DFT results

## Pt(301) slab (Fm-3m, No. 225), unreconstructed, vicinal to (100)
r²SCAN+rVV10 on rescaled PBEsol geometries results
remark: not checked against measurements
work function: 5.54 eV
measured: Pt (Fm-3m): work function = 5.64 eV (polycrystal, photoelectric effect)

## amorphous Ga2O3, reaction Ga-O + HF → Ga-F + H-O of one molecule with one Ga-O bond, at one 1.84 Å bond picked for a low transition state, with the attacked Ga bonded to 4 O, and the leaving O to 3 Ga at angles of 94° and 118° to the bond, at the transition state
r²SCAN+rVV10 results
remark: a learned potential made the glass; the attacked bond doesn't fully break
imag. freq. (rest of host fixed): 161 1/cm
leaving-group distance d(Ga–O_lg) at the attacked Ga: 1.92 angstrom
r(Ga_attacked–F_molecule): 2.25 angstrom
F–H distance (F from the molecule, H the transferred atom): 1.11 angstrom
O(leaving)–H(transferred) distance: 1.25 angstrom

## vacancy on an O site with N incorporated, near the interface of Al$_2$O$_3$ on 4H-SiC(0001), 0.8 Å into the amorphous Al2O3 from interface 1, the Si face, (0001), of 4H-SiC against Al2O3
HSE results
remark: one site in one model; shallow levels aren't counted; includes a wider rearrangement of the stack
most stable defect charge state at the valence-band edge of 4H-SiC: 0.00 e
q at E$_F$ = E$_{CBM}$ (4H-SiC): -1 e

## zeta-Nb$_2$O$_5$, Ba$_{Nb}$
HSE results
d$_{min}$(Ba–O), q = +3: 2.50 angstrom
displacement of Ba from the lattice site in charge state +3: 0.60 angstrom
d$_{min}$(Ba–O), q = +1: 2.44 angstrom
displacement of Ba from the lattice site in charge state +1: 0.63 angstrom
d$_{min}$(Ba–O), q = 0: 2.44 angstrom
displacement of Ba from the lattice site in charge state 0: 0.59 angstrom

## cleavage of the Si–N bond by H$_3$PO$_4$ in water for the SiF$_3$-NHCH$_3$ cluster model of SiCN, 3 further explicit waters, etchant at 1 mol/L, an alternative to the lowest path found, associative path
ωB97M-V/SMD//B3LYP-D4 results
remark: this method missed its lab check; rough, as a constrained structure stands in for a saddle; ωB97M-V's Si-N barriers are far below those from measured etch rates
Gibbs energy of activation at 25 °C taken as the largest increase from the reactants or any preceding minimum: 72.4 kJ mol⁻¹

## aqueous cleavage of the In-O bond of In(OH)$_2$(H$_2$O)-OIn(OH)$_2$(H$_2$O) (a cluster model of In$_2$O$_3$) by oxalic acid, 3 further explicit waters, etchant at 1 mol/L, a path on which the metal first binds the new group
PBE0-D3(BJ)/SMD//B3LYP-D4 results
remark: this method missed its lab check; includes the metal's uptake of water; the metal may hold too few waters; forms with a further bridge, which can be much lower, were left out
G$_{rel}$ of the reactant complex (RC) at 25 °C, with the infinitely separated reactants set to zero: -101.5 kJ mol⁻¹
first transition-state free energy referenced to the reactants at infinite separation (indium–oxygen bond formation, 25 °C): -73.7 kJ mol⁻¹
Gibbs energy of the In–O bond-forming transition state (TS2) at 25 °C measured from the reactants at infinite separation: -92.0 kJ mol⁻¹

## TiSi (Pnma, No. 62), P$_{i}$, under 1 bar each of PH3 and H2, if no compound forms
RPBE on rescaled r²SCAN geometries results
remark: not checked against measurements
log10 of the equilibrium concentration of dissolved P in atoms per host atom at 100 °C: -38.5
log10 of the equilibrium concentration of dissolved P in atoms per host atom at 400 °C: -21.2
log10 of the equilibrium concentration of dissolved P in atoms per host atom at 800 °C: -13.0

## β-Si3N4 (P63/m), Hf on Si's site next to Si on N's site, charge -2, spin 1/2, on the N site with 3 Si at a mean 1.74 Å, about C1 symmetry, nucleus: N with 3 Si at 1.70 to 1.83 Å, 2.73 Å from the atom with the most spin
PBEsol on HSE06 geometries results
isotropic hyperfine parameter A$_{iso}$ of ¹⁴N: 2.78 MHz
dipolar hyperfine coupling T of ¹⁴N (A∥ = A$_{iso}$ + 2T): 1.34 MHz
e²Qq/h (¹⁴N): -2.10 MHz
atomic spin population (Voronoi partitioning): 0.027 electrons

## ferroelectric orthorhombic HfO$_2$, Si$_{Hf}$–Ta$_{Hf}$ complex, charge +1, C1 symmetry, local vibrational mode: the 2nd highest of 3, mainly a stretch of O-Si
PBEsol at r²SCAN's lattice results
remark: its lab check passed, but had no case like this; the structure may be metastable in r2SCAN
harmonic frequency: 828 1/cm

## chlorinated rutile TiO2(110), with 2.6 terminal Cl and 2.6 bridging Cl per nm², C atom (bonded to H and 2 O) of intact adsorbed HCOOH, coverage 0.87 per nm²
r²SCAN on r²SCAN+rVV10 geometries results
remark: less sure, as electrons probably drifted into a level that the hole pulls down
Bader charge of C with the core hole (hole charge included): 0.55 e
screening electrons gained by the adsorbate with the core hole (Bader count, which overstates charge transfer): 0.32

## amorphous In-Ga-Zn oxide (In:Ga:Zn = 2:3:1), O atom (neighbours Ga at 1.87 Å (which has 4 O), In at 2.20 Å (6 O), Zn at 2.22 Å (5 O), In at 2.24 Å (6 O)), defect-free, quenched sample 7, 1 eV broadening, energy scale calibrated to ZnO's measured peak
r²SCAN with half a core hole results
remark: not checked against measurements; a learned potential made the glass
peak absorption cross section at the oxygen K edge (1st peak out of 4): 0.99 Mb
absolute height of the 2nd of 4 peaks in the oxygen K-edge absorption spectrum: 1.07 Mb
O K-edge XANES peak cross-section (peak 3 of 4): 1.00 Mb
O K-edge NEXAFS peak height (absolute cross section, 4th of 4 peaks): 0.42 Mb

## rhombohedral YOF, Fe$_{Y}$
r²SCAN with HSE06 band edges results
remark: this method missed its lab check on levels
zero-phonon line energy E$_{ZPL}$ for capture of a hole by the defect with charge -1: 3.95 eV
relaxation energy for hole capture in charge state -1: 1.20 eV
mean phonon energy ħω for hole capture at q = -1: 60 meV
lower bound on the HR factor for hole capture at charge -1: 20.1
classical hole capture barrier (q = -1): 1.57 eV
photoluminescence linewidth at room temperature for recombination of a valence-band hole with the defect in charge state -1: 0.70 eV

## surface reaction Si$_3$H$_8$* + Cl* ⟶ SiH$_3$SiH$_2$SiH$_2$* + HCl* over Si-terminated Mo$_3$Si(110) with 8.9 nm⁻² of preadsorbed Cl, 1.35 nm² cell
RPBE//rev-vdW-DF2 results
remark: not checked against measurements; the layer rearranges into a higher form than its reference, and a lower one may exist; the surface itself rearranges; an adsorbed state may be short-lived
ΔE of reaction with adsorbates at infinite separation: 0.42 eV

## SiH$_2$Cl$_2$(ads) on diamond(111) with one C–H bond per topmost C atom, coverage 1.14 per nm², intact
r²SCAN+rVV10 results
shortest nonbonded Cl···H distance between adsorbate Cl and surface H: 2.96 angstrom
largest change in Si-Cl bond length on adsorption: 0.003 angstrom
largest change in Si-H bond length on adsorption: 0.001 angstrom

## Si$_3$N$_4$/GaN system (polar GaN orientations), N atom (bonded to 4 Si at 1.86 to 1.95 Å; 3.2 Å from the defect's centre; 3.8 Å into the amorphous Si3N4 from the interface at the Ga face (0001) of GaN) at an N vacancy (charge +1; 5.3 Å into the amorphous Si3N4 from the interface at the N face (000-1) of GaN) in a stack
HSE06 ΔSCF results
remark: atoms' shifts narrowly missed their lab check; one small model of the interface; includes a wider rearrangement of the stack; atoms move off their sites; a bond of the stack has broken; includes this model's interface dipole
N 1s binding energy shift referenced to the average in the interior of defect-free GaN: 1.61 eV

## the first intermediate in the aqueous cleavage of the Si-Si bond of SiH(SiH3)2-SiH3 (a cluster model of silicon) by OH⁻, 4 further explicit waters, etchant at 1 mol/L, associative path; at this point: adduct
ωB97M-V/SMD//B3LYP-D4 results
Wiberg bond index (WBI) for the Si-Si bond to the departing group: 0.96
q$_{IAO}$(central Si): 0.26 e
charge of the departing Si atom in the intrinsic atomic orbital basis: 0.36 e
Wiberg bond index of the newly formed Si–O bond: 0.35